Simulation summary

MgZnAl4O8 [F-43m], +1.5% biaxial strain in the (111) plane, other dimensions held / DFT (PBEsol) / mean electron effective mass: 0.35 m_e
Cs4H4Se3SO16 [No. 1], +6.75% [100]/[010] shear strain / DFT (PBEsol) / mean electron effective mass: 0.75 m_e
YAlO3 [I4/mcm] / r2SCAN meta-GGA / mean electron effective mass: 0.63 m_e
zirconia (ZrO2) [No. 68], at the lattice parameters of TiO2 / optB88-vdW / mean electron effective mass: 1.10 m_e
vacancy-ordered double perovskite cesium hexachlorostannate / DFT (PBEsol) / mean electron effective mass: 0.55 m_e
ordered Cd0.5Zn0.5S [No. 115] / r2SCAN meta-GGA / mean electron effective mass: 0.17 m_e
BYNO (Ba2YNbO6) [No. 225], biaxial ε_∥ = -2%, (111) plane / rev-vdW-DF2 / mean electron effective mass: 0.61 m_e
Ti2N2O [No. 36], uniaxial [100] strain of +1.5%, laterally clamped / DFT (PBE) (remark: doubtful: the k-points may have missed a band edge, or a crossing of bands) / mean electron effective mass: 0.97 m_e
SrZrO3 [R3m] / WC / mean electron effective mass: 0.60 m_e
Ga2AlSbAs2 [No. 119] / DFT (PBEsol) (remark: doubtful: the gap is so narrow that the bands may be inverted) / mean electron effective mass: 0.03 m_e
InGaAl3As5 [Imm2] / revPBE+D3(BJ) / mean electron effective mass: 0.08 m_e
PbZnSeTe [No. 156] / DFT (PBEsol) / mean electron effective mass: 0.31 m_e
Sb2FeGaO6 [No. 146] / DFT (PBE) (remark: doubtful) / mean electron effective mass: 4.34 m_e
Sc5AlN6 [No. 157] / AM05 / mean electron effective mass: 0.45 m_e
trigonal GST, uniaxial [11-20] strain of +2%, laterally clamped / optB88-vdW / mean electron effective mass: 0.12 m_e
lithium metathiogermanate (Li2GeS3) [No. 9] / PBE+D3(BJ) (remark: doubtful) / mean electron effective mass: 0.63 m_e